Simulation summary

[Stillinger-Weber (force field)] Cd3ZnTeS3 in R3m, No. 160: isotropic aggregate V_S = 2.590 km/s, Debye temperature from elastic wave velocities = 290.9 K
[PET-OMat-S (machine-learned potential)] Co2Ni2AlIn3 in I4mm, No. 107: isotropic aggregate V_S = 2.032 km/s, Debye temperature from elastic wave velocities = 279.1 K
[LDA] ordered LiBr0.5Cl0.5 in P4/mmm, No. 123: isotropic aggregate V_S = 2.767 km/s, Debye temperature from elastic wave velocities = 353.6 K
[MACE-MPA-0 (machine-learned potential)] La8O4SeS7 in P1, No. 1: isotropic aggregate V_S = 2.415 km/s, Debye temperature from elastic wave velocities = 282.9 K